Computed values

formula	space group	case	functional	energy relative to the P-6m2 order with 33% unlike pairs [meV/atom]
Ga2SeS	P-6m2	P-6m2 order with 0% unlike pairs	MACE-MPA-0+D3(BJ) (machine-learned potential)	-3.146
ordered AlSe0.5S0.5	P-3m1, no. 164	P3m1 ordered phase, 0% dissimilar pairs	PET-MAD-S 1.6+D3(BJ) (machine-learned potential)	0.120